Simulation summary

Se4 Sn3, nanosheet; PBEsol; density of states within about 0.4 eV of the Fermi level: 0.443 states/eV per atom
tetragonal Ag1 Cl6 Cu1 Tl2 (I4/mmm, No. 139), neutral Tl-on-Cl antisite (site 1 of 2), 30-atom cell; HSE06; density of states within about 0.4 eV of the Fermi level: 0.229 states/eV per atom